DFT results

At the r2SCAN level, a substitutional calcium impurity at the magnesium site in B1 MgO (neutral) shows a Ca-O bond length (6 nearest O atoms) of 2.22 Å and a Ca–O bond-stretching force constant (6 nearest O neighbours) of 5.1 eV/Å².
At the PBEsol level, a substitutional calcium impurity at the hafnium site in baddeleyite-type HfO2 (charge -2) shows a Ca–O distance (4th nearest O atom) of 2.31 Å, a spring constant along the line from calcium to the 4th closest oxygen atom of 2.2 eV/Å², a Ca–O distance (5th to 6th nearest O atoms) of 2.33 Å, a radial spring constant between calcium and the 5th to 6th closest oxygen atoms of 1.9 eV/Å², a Ca–O distance (7th nearest O atom) of 2.37 Å and a spring constant along the line from calcium to the 7th closest oxygen atom of 1.4 eV/Å².
At the r2SCAN level, a substitutional calcium impurity at the zinc site in rhombohedral ZnInGaO4 (space group R3m) (ordered model, neutral) shows a minimum calcium–oxygen separation r_min of 2.17 Å, a Ca–O stretching force constant for the nearest O atom of 7.1 eV/Å², a d(Ca–O) for the 2nd–4th nearest O atoms of 2.21 Å, a bond-stretching force constant between calcium and each of its 2nd to 4th closest oxygen atoms of 6.2 eV/Å², a Ca–O distance (5th nearest O atom) of 2.42 Å and a spring constant along the line from calcium to the 5th closest oxygen atom of 1.5 eV/Å².